DFT results

compound, symmetry, case, theory, result
FeCo4Pt, P6/mmm, -, PBEsol, density of states within about 0.2 eV of the Fermi level 0.810 states/eV per atom; spin polarisation near the Fermi level -66.74 %; largest spin moment on one atom 2.631 μB; magnetocrystalline anisotropy (positive for an easy axis) -0.975 meV/atom; magnetocrystalline anisotropy per volume (positive for an easy axis) -13.60 MJ/m³; orbital moment of the most magnetic element 0.049 μB
ordered Pd₄Se₀.₅S₀.₅, "P-4, no. 81", "+1.6% uniaxial strain along [100], other dimensions held", r²SCAN, "density of states within about 0.2 eV of the Fermi level 0.497 states/eV per atom; energy relative to the unstrained cell 2.496 meV/atom; uniaxial stress, positive in tension 3.219 GPa"
Cu₇Ir₃, "Cm, no. 8", -, r²SCAN, density of states within about 0.2 eV of the Fermi level 0.645 states/eV per atom
YbRuIn2, Cmcm, -, LDA, density of states within about 0.2 eV of the Fermi level 0.455 states/eV per atom
ZnCuPdLa, "R3m, no. 160", -1.5% biaxial strain in the (0001) plane, WC, density of states within about 0.2 eV of the Fermi level 0.622 states/eV per atom; mean Fermi velocity 4.889 10⁵ m/s
NiFe₇, "Pmmm, no. 47", -, r2SCAN+rVV10, density of states within about 0.2 eV of the Fermi level 0.545 states/eV per atom; spin polarisation near the Fermi level -50.57 %; largest spin moment on one atom 2.998 μB
PtCo₃Ge₄, "C2/m, no. 12", -, r²SCAN, density of states within about 0.2 eV of the Fermi level 0.395 states/eV per atom; shear modulus (Hill average) 76.73 GPa; Young's modulus (Hill average) 198.6 GPa; Poisson's ratio (Hill average) 0.294; longitudinal speed of sound in a polycrystal 5.144 km/s; transverse speed of sound in a polycrystal 2.777 km/s
ZnCuIrMg, "Pmmm, no. 47", -, LDA (VWN), density of states within about 0.2 eV of the Fermi level 0.285 states/eV per atom; mean Fermi velocity 6.793 10⁵ m/s
CeCo3B2, P6/mmm, -, LAK, density of states within about 0.2 eV of the Fermi level 0.480 states/eV per atom
Hg₃Au₄, "Immm, no. 71", -, vdW-DF3-opt1, density of states within about 0.2 eV of the Fermi level 0.307 states/eV per atom
Mn₂Ti₇, "C2/m, no. 12", +0.8% biaxial strain in the (001) plane, OFR2, "density of states within about 0.2 eV of the Fermi level 0.971 states/eV per atom; energy relative to the unstrained cell 1.661 meV/atom; mean in-plane stress, positive in tension 2.119 GPa"
Zn₂LaGeC, "Cmcm, no. 63", +0.8% biaxial strain in the (001) plane, MVS, density of states within about 0.2 eV of the Fermi level 0.428 states/eV per atom